Simulation summary

Crystal; Symmetry; Case; Functional; Result
MnCo5P; P4/mmm, tetragonal; -; DFT (PBEsol); "mean density of states in a window of roughly ±0.2 eV centred on EF 1.038 states/eV per atom; degree of spin polarisation around EF 27.56 %; highest spin moment of any atom 1.366 μ_B"
CdPtSn2O6; Cmmm, orthorhombic; at 1.5 GPa; DFT (PBEsol); mean density of states in a window of roughly ±0.2 eV centred on EF 0.073 states/eV per atom
Y2AlSi2; Immm, orthorhombic; -0.5% (001) biaxial strain; HISS; "mean density of states in a window of roughly ±0.2 eV centred on EF 0.331 states/eV per atom; strain energy 0.611 meV atom⁻¹; average of the two in-plane principal stresses (tension taken as positive) -0.988 GPa"
La2Co2SnSi; P4mm, tetragonal; -; N12; "mean density of states in a window of roughly ±0.2 eV centred on EF 0.649 states/eV per atom; degree of spin polarisation around EF 23.60 %; highest spin moment of any atom 0.490 μ_B"
MgAgZn2; Cmmm, orthorhombic; -; HSE06 hybrid DFT; "mean density of states in a window of roughly ±0.2 eV centred on EF 0.262 states/eV per atom; average band velocity magnitude at EF 11.31 10⁵ m/s"
MgRhNi2C; P4/mmm; on the lattice of MgCoNi2C; SCAN; "mean density of states in a window of roughly ±0.2 eV centred on EF 0.365 states/eV per atom; highest spin moment of any atom 0.000 μ_B"
Hf4AlC2Se; P-6m2, hexagonal; -; r2SCAN meta-GGA; mean density of states in a window of roughly ±0.2 eV centred on EF 0.180 states/eV per atom
GePb8C; R3m, rhombohedral; -; vdW-DF3-opt2; mean density of states in a window of roughly ±0.2 eV centred on EF 0.437 states/eV per atom